Calculated properties

With vdW-DF-cx, we obtain for the (010) surface of NiCu2 (Immm, orthorhombic) (3.5 Å thick film) (remark: doubtful) a work function of 4.73 eV.
With DFT (PBE), we obtain for the (001) surface of CuAl5 (P2/m, monoclinic) (20.0 Å thick film) a work function of 4.04 eV.
With DFT (PBE), we obtain for the (010) surface of NbWMo2 (Cmm2, orthorhombic) (6.8 Å thick film) a work function of 4.69 eV.
With r2SCAN meta-GGA, we obtain for the (11-20) surface of CrMo3C2N2 (P-6m2, hexagonal) (5.6 Å thick film) (remark: doubtful) a work function of 4.10 eV.
Calculations on the (010) surface of PtPdGe2 (Pmc21) (18.4 Å film) with DFT (PBEsol) yield a work function of 4.79 eV.
Calculations on a (110)-cut slab of ScAg (ca. 10 Å thick) with DFT (PBEsol) yield a work function of 3.65 eV.
Calculations on the (010) surface of Nb2AsP (Imm2, orthorhombic) (6.9 Å thick film) with DFT (PBE) yield a work function of 4.60 eV.
Calculations on the (001) surface of Ta2NbGe6 (C222, orthorhombic) (20.4 Å thick film) with r2SCAN meta-GGA yield a work function of 4.45 eV.
Calculations on the (100) surface of TaAsP (C2/m) (16.1 Å film) with DFT (PBE) yield a work function of 4.72 eV.
Calculations on a (001)-cut slab of Fe (roughly 14 Å in thickness, outermost Fe sites occupied by Cu) with DFT (PBEsol) (remark: doubtful) yield a work function of 4.67 eV.
With rev-vdW-DF2, we obtain for a 2D sheet of CrPt3Se8 (P2/m, monoclinic) (2 ML) a work function of 5.55 eV.
With DFT (PBE), we obtain for the (11-20) surface of ZrMoN2 (P-6m2, hexagonal) (6.0 Å thick film) a work function of 3.56 eV.
Calculations on the (10-10) surface of C14 ZrOs2 (13.4 Å thick film) with vdW-DF2 yield a work function of 3.70 eV.
Calculations on a (10-10) film of Hf (about 11 Å thick) with r2SCAN meta-GGA yield a work function of 3.92 eV.
Calculations on a (001) film of WMo2 (about 13 Å thick ({110} on the underlying cubic axes), with Ru for the outermost Mo) with DFT (PBEsol) yield a work function of 4.73 eV.
Calculations on a sheet of TiSnSSe3 (Cm) (2 layers) with PBE+D3(BJ) (remark: doubtful) yield a work function of 5.68 eV.
With PBE+D3(BJ), we obtain for a 2D sheet of Hf2TaS5Se (Cm, monoclinic) (layer number N = 1) (remark: doubtful) a work function of 5.07 eV.
Calculations on the (100) surface of Ag2NiSn (Pmn21) (6.8 Å film) with vdW-DF-C09 yield a work function of 4.58 eV.
With DFT-LDA, we obtain for a (0001) film of Ni (about 12 Å thick) a work function of 5.50 eV.
Calculations on the (101) surface of Sr2Cu6P5 (I4/mmm, tetragonal) (8.1 Å thick film) with r²SCAN+D4+SOC yield a work function of 4.22 eV.
Calculations on the (11-20) surface of InAuNiSn (P3m1, trigonal) (6.2 Å thick film) with DFT (PBEsol) yield a work function of 4.52 eV.
Calculations on a 2D sheet of TaNbW2S8 with revPBE yield a work function of 5.81 eV.
Calculations on the (100) surface of BiCuSeO (P4/nmm, tetragonal) (5.9 Å thick film) with PBE+D3 yield a work function of 4.00 eV.
Calculations on a sheet of WReS4 (Cm) (2 layers) with PBE+D3(BJ) yield a work function of 4.23 eV.